First-principles data

1. chalcopyrite BeGeN$_{2}$: r2SCAN ordinary index of refraction n$_{o}$ (E ⊥ c) 2.214, n (E ∥ c) 2.234